Simulation summary

At the MGGAC level, a neutral scandium-site vacancy (V$_\text{Sc}$) (8-fold site) in Sc$_4$Pt$_3$Ga (R-3m) (32 atoms/cell) shows a mean density of states in a window of roughly ±0.4 eV centred on E$_F$ of 0.579 states/eV per atom.
At the PBEsol+SOC level, Ba$_3$UAgS$_6$ (R-3c) (remark: doubtful: the moment doesn't fit the electron count, so bands are partly filled on this k-mesh) shows a largest local magnetic moment (spin contribution) of 0.861 μB and a magnitude of the largest atomic orbital magnetic moment of 1.142 μB.